According to HSE06+D3(BJ), trigonal HgB2C8P8 [#164] has a mean atomic volume of 23 Å^3/atom. At the DFT (LDA) level, trigonal YAlN2 [#156] (+1.5% strain applied along the [1-100] axis) shows a mean atomic volume of 14 Å^3/atom. According to DFT-HSE06, CdZn4Se2Te3 [R3m] (+1% uniaxial strain along [1-100]) has an average transverse strain of -0.279 %. According to rVV10, rhombohedral In2S2Se [#166] has a bulk modulus B_0 of 42 GPa. According to DFT-PBEsol, rhombohedral PdIn2 [#166] has a mean atomic volume of 20 Å^3/atom. According to DFT-PBEsol, tetragonal LaYAuZn [#99] has a Debye characteristic temperature from elastic data of 211.7 K. At the DFT-PBEsol level, Ti4AlN2S [P-6m2] (remark: without LO-TO splitting) shows an ω_max(Γ) of 598 1/cm. According to DFT-HSE06, monoclinic NaLiSrBr4 [#8] (remark: without LO-TO splitting) has an ω_max(Γ) of 281 1/cm. According to GFN1-xTB (tight binding), monoclinic Be3ZnSeTe3 [#6] ((100) plane strained biaxially by +2%) (remark: without LO-TO splitting) has an ω_max(Γ) of 644 1/cm. According to DFT-r2SCAN, trigonal GeSn2C3 [#156] (remark: without LO-TO splitting) has an ω_max(Γ) of 741 1/cm. According to DFT-r2SCAN, tetragonal silicon(IV) sulfide (+2.25% shear deformation between [110] and [001]) has a softest optical mode frequency at q = 0 (negative if unstable) of 124.1 1/cm, a ⟨ε_∞⟩ of 4.850 and a long-wavelength index of refraction (isotropic average) of 2.202. At the rVV10 level, monoclinic magnesium metagermanate (MgGeO3) [#11] (under biaxial strain of +3.6% in the (001) plane, other dimensions fixed) shows a softest optical mode frequency at q = 0 (negative if unstable) of 80.43 1/cm.